1. tetragonal ZrTiCoPd (#99), (110)-oriented surface, t_film = 8.3 Å: DFT (LDA) electron work function 3.7 eV
2. V4W3Cr (P4/mmm), (110) surface, 6.4 Å film: DFT-PBEsol electron work function 4.9 eV
3. tetragonal Zr2Ge (#140), (101)-oriented surface, t_film = 10.4 Å: MS-B86bl electron work function 3.2 eV
4. hexagonal V4InGaC2 (#187), (11-20)-oriented surface, t_film = 7.4 Å: DFT-HSE06 electron work function 3.8 eV
5. trigonal UV2O6 (#162), (11-20)-oriented surface, t_film = 9.9 Å: DFT-PBEsol (remark: doubtful) electron work function 4.4 eV
6. orthorhombic NbNiSi (#62), (001)-oriented surface, t_film = 3.5 Å: DFT-r2SCAN electron work function 4.1 eV
7. orthorhombic VCo5 (#65), (010)-oriented surface, t_film = 10.5 Å: DFT (LDA) (remark: doubtful) electron work function 4.9 eV
8. tetragonal Y5IrZn4 (#123), (110)-oriented surface, t_film = 4.9 Å: DFT-r2SCAN electron work function 3.3 eV
9. monoclinic HfTaS2Se2 (#12), 2D form, 4 monolayers: HSE06+D3(BJ) (remark: doubtful) electron work function 5.0 eV
10. tetragonal SrPd4Si2 (#136), (001)-oriented surface, t_film = 9.4 Å: HSE12s electron work function 3.6 eV
11. trigonal Sc3HfSn2C2 (#156), (11-20)-oriented surface, t_film = 8.3 Å: optB88-vdW electron work function 3.2 eV
12. Mn3Co (P4/mmm), (110) surface, 5.9 Å film: DFT-PBEsol (remark: doubtful) electron work function 4.9 eV
13. tetragonal HfPt2Au (#123), (110)-oriented surface, t_film = 12.2 Å: DFT-PBEsol electron work function 4.9 eV
14. tetragonal CaZn2Al2 (#139), (100)-oriented surface, t_film = 6.1 Å: DFT-r2SCAN electron work function 3.8 eV
15. LaCoBN (P4/nmm), (100) surface, 12.9 Å film: HSEsol+SOC electron work function 2.9 eV
16. tetragonal SrCa2Zn3 (#123), (110)-oriented surface, t_film = 10.4 Å: DFT-r2SCAN electron work function 3.0 eV